Simulation summary

Task: estimate the r²SCAN result for ordered Mg0.5Cd0.5SnS2 [Cmmm].
Answer: computed band-gap energy 0.00 eV

Task: estimate the rev-vdW-DF2 result for AlPN2 [Pmma].
Answer: computed band-gap energy 0.00 eV

Q: What does r²SCAN give for bismuth antimonide [P4/mmm] (initial structure: Pm)?
A: The computed band-gap energy is 0.00 eV.

Q: What does HSE06@PBE give for LaH2F [P6/mmm] (-3% uniaxial strain along [11-20], other dimensions held)?
A: The computed band-gap energy is 3.16 eV.

Q: What does HSE06@PBE give for a 2D sheet of ordered W0.5Mo0.5S2 (+0.8% uniaxial strain along the shortest lattice vector)?
A: The computed band-gap energy is 2.36 eV.

Q: What does HSE06@PBE give for HgMg2SeTe2 [P3m1]?
A: The computed band-gap energy is 1.18 eV.

Q: What does LDA give for alpha-chromium(III) oxide (+3.6% shear, axes [11-20] and [1-100])?
A: The computed band-gap energy is 0.76 eV.
Experiment gives unstrained Cr2O3 (R-3c) a band gap of 3.3 eV (mostly optical).

Task: estimate the PBEsol result for ordered Mg0.5Cd0.5Ge0.5Si0.5O3 [R3] (biaxially strained by -1.5% in the (0001) plane).
Answer: computed band-gap energy 3.25 eV

Q: What does PBE0@PBE give for GeSiN2O [Cc] (biaxially strained by +1.5% in the (100) plane)?
A: The computed band-gap energy is 5.76 eV.

Task: estimate the PBE0 result for anti-CdCl2-type Cs2O [R-3m].
Answer: computed band-gap energy 2.68 eV
As measured, it has a band gap of 2.0 eV (approximate).

Task: estimate the HSE06 result for rutile tin dioxide.
Answer: computed band-gap energy 2.40 eV
As measured, it has a band gap of 3.5 eV (rutile).

Task: estimate the SCAN result for Ag6SbAsO8 [P23].
Answer: computed band-gap energy 0.00 eV